α-AlF3(01-12) with an added AlF3 monomer, reaction Al* + 3 F* + 2 HI(g) → AlFI2(g) + 2 HF(g) at the added Al atom (originally bonded to 5 F), 1.92 nm² slab cell; ωB97M-V//r2SCAN+rVV10 (remark: r2SCAN+rVV10 missed its lab check on which materials etch); overall reaction energy per atom removed: 3.97 eV
(100) facet of HfF4, reaction Hf* + 4 F* + 4 Ga(NMe2)3(g) → Hf vacancy + Hf(NMe2)4(g) + 4 GaF(NMe2)2(g) at a top Hf atom (originally bonded to 6 F), 1.52 nm² slab cell; r2SCAN+rVV10 (remark: this method missed its lab check on which materials etch); overall reaction energy per atom removed: 5.48 eV
amorphous Al2O3 with 7.2 F per nm², reaction Al* + 3 F* + HNMe2(g) → Al vacancy + AlF2(NMe2)(g) + HF(g) at a top Al atom (originally bonded to 2 O and 2 F), 1.11 nm² cell; r2SCAN+rVV10 (remark: this method missed its lab check on which materials etch; one patch of a glass that a learned potential made; the surface is metastable, as it has a lower form); overall reaction energy per atom removed: 4.21 eV